DFT results

DFT-r2SCAN gives Mg2O15V8 (space group C2/c) an enthalpy of formation of -2.7 eV per atom. DFT-r2SCAN gives Nb2O6Sc (space group P42/mnm) an enthalpy of formation of -3.1 eV per atom. DFT-r2SCAN predicts that NaCl-type SeY has an enthalpy of formation of -2.0 eV per atom. HSE06+D3 predicts that KC6O3NH4 (space group P21/c) has an enthalpy of formation of -0.3 eV per atom. DFT-r2SCAN predicts that BaAl2Sb2O7 (space group R32) has an enthalpy of formation of -2.5 eV per atom. DFT-r2SCAN predicts that Na2O9Te4 (space group P-1) has an enthalpy of formation of -1.3 eV per atom. r²SCAN+rVV10 predicts that Ruddlesden-Popper SrLa2Al2O7 (space group I4/mmm) has an enthalpy of formation of -3.6 eV per atom. r²SCAN+U gives Na2Ni3(PO4)2(OH)2 (space group C2/m) an enthalpy of formation of -1.9 eV per atom. DFT-HSE06 gives SrB4S7 (space group Pmn21) an enthalpy of formation of -0.8 eV per atom. DFT-r2SCAN predicts that Co2Ga3La3 (space group Cmcm) has an enthalpy of formation of -0.4 eV per atom. Measurements on Fe(OH)2 (P-3m1) find a formation enthalpy of -136 kcal/mol, or -1.18 eV/atom (298.15 K, precipitated). r²SCAN+U+rVV10 predicts that Fe(OH)2 (space group P-3m1) has an enthalpy of formation of -1.3 eV per atom. DFT-r2SCAN predicts that C2LuNi (space group Amm2) has an enthalpy of formation of -0.4 eV per atom. r²SCAN+U predicts that HfO6Ti2 (space group C2/m) has an enthalpy of formation of -3.4 eV per atom. DFT-r2SCAN predicts that IrSb2 (space group P21/c) has an enthalpy of formation of -0.4 eV per atom. DFT-r2SCAN predicts that GaHf4N2 (space group P63/mmc) has an enthalpy of formation of -1.3 eV per atom. DFT-r2SCAN predicts that Cd3Li2O4 (space group C2/m) has an enthalpy of formation of -1.5 eV per atom. DFT-r2SCAN predicts that LaO11Ta3Zr (space group C2221) has an enthalpy of formation of -3.4 eV per atom. r²SCAN+rVV10 predicts that B7Co4Nb3 (space group Cmcm) has an enthalpy of formation of -0.6 eV per atom. Experimentally, Co2O4Si (olivine, Pnma) has a formation enthalpy of -1412 kJ/mol (298.15 K). r²SCAN+U gives beta-Co2O4Si an enthalpy of formation of -2.1 eV per atom. DFT-r2SCAN gives Na2MgGeTe4 (space group I-4) an enthalpy of formation of -0.7 eV per atom. DFT-r2SCAN predicts that Li6OsN4 (space group P42/nmc) (no spin) has an enthalpy of formation of -0.5 eV per atom. DFT-r2SCAN gives C6TiV5 (space group C2/m) an enthalpy of formation of -0.6 eV per atom. DFT-r2SCAN gives Al17O21N3 (space group P1) an enthalpy of formation of -3.0 eV per atom. When BaO4W (I41/a) is measured, the formation enthalpy is -402 kcal/mol (298 K). DFT-r2SCAN predicts that tetragonal BaO4W has an enthalpy of formation of -2.9 eV per atom. DFT-r2SCAN gives C2Ge2TaTi3 (space group P3m1) an enthalpy of formation of -0.8 eV per atom. Experiment gives BCsO2 (R-3c) a formation enthalpy of -972 kJ/mol (298 K). DFT-r2SCAN predicts that BCsO2 (space group R-3c) has an enthalpy of formation of -2.4 eV per atom. r²SCAN+rVV10 predicts that Cd3MnTe4 (space group Pmm2) has an enthalpy of formation of -0.5 eV per atom. DFT-r2SCAN gives Ga4Al2O9 (space group P-1) an enthalpy of formation of -2.5 eV per atom. r²SCAN+rVV10 gives MnSn4 (space group I4/mmm) (no spin) an enthalpy of formation of 0.2 eV per atom. DFT-r2SCAN gives RhRu (space group P-6m2) an enthalpy of formation of 0.0 eV per atom. r²SCAN+rVV10 predicts that Ag2AlInTe4 (space group I-4) has an enthalpy of formation of -0.4 eV per atom. r²SCAN+U gives Mn5Ti(PO4)6 (space group P21) an enthalpy of formation of -2.4 eV per atom.